SevenNet-0 (machine-learned potential) predicts that CsPO2 (space group P3121) has a Voigt–Reuss–Hill shear modulus of 2.19 GPa, a Young's modulus E in the Hill approximation of 6.02 GPa, an elastic stiffness coefficient c<sub>11</sub> of 10.40 GPa, an elastic stiffness coefficient c<sub>12</sub> of 7.10 GPa, an elastic stiffness coefficient c<sub>13</sub> of 4.27 GPa and an elastic stiffness coefficient c<sub>33</sub> of 20.57 GPa.
PET-OMAD-S+D3(BJ) (machine-learned potential) gives KSrP (space group P4/nmm) a Voigt–Reuss–Hill shear modulus of 7.44 GPa, a Young's modulus E in the Hill approximation of 20.03 GPa, an elastic stiffness coefficient c<sub>11</sub> of 39.51 GPa, an elastic stiffness coefficient c<sub>12</sub> of 5.04 GPa, an elastic stiffness coefficient c<sub>13</sub> of 17.61 GPa and an elastic stiffness coefficient c<sub>33</sub> of 37.63 GPa.
In experiments on CuTi (amorphous), the Poisson's ratio is 0.36 (293 K). In experiments on CuTi (amorphous), the Young's modulus is 98.1 GPa. SevenNet-l3i5 (machine-learned potential) predicts that B2 CuTi (space group Pm-3m) has a Voigt–Reuss–Hill shear modulus of 32.37 GPa, a Young's modulus E in the Hill approximation of 89.70 GPa, an elastic stiffness coefficient c<sub>11</sub> of 149.2 GPa, an elastic stiffness coefficient c<sub>12</sub> of 121.6 GPa, an elastic stiffness coefficient c<sub>44</sub> of 56.50 GPa and a Poisson's ratio (Voigt–Reuss–Hill average) of 0.386.
EAM (force field) gives Pt4AuNi5 (space group P4/mmm) a Voigt–Reuss–Hill shear modulus of 53.63 GPa, a Young's modulus E in the Hill approximation of 147.6 GPa, an elastic stiffness coefficient c<sub>11</sub> of 284.1 GPa, an elastic stiffness coefficient c<sub>12</sub> of 142.0 GPa, an elastic stiffness coefficient c<sub>13</sub> of 179.0 GPa and an elastic stiffness coefficient c<sub>33</sub> of 218.6 GPa.